Simulation summary

NbPd2 in Immm, -3% biaxial strain in the (100) plane, other dimensions held by HSE06 => calculated band gap 0.0 eV
Pt8SnGe in C2/m, No. 12 by MACE-MPA-0 (machine-learned potential) => shear modulus (Hill average) 49.00 GPa, Young's modulus (Hill average) 135.3 GPa, Poisson's ratio (Hill average) 0.381, longitudinal speed of sound in a polycrystal 3.899 km/s, transverse speed of sound in a polycrystal 1.712 km/s, elastic Debye temperature 222.1 K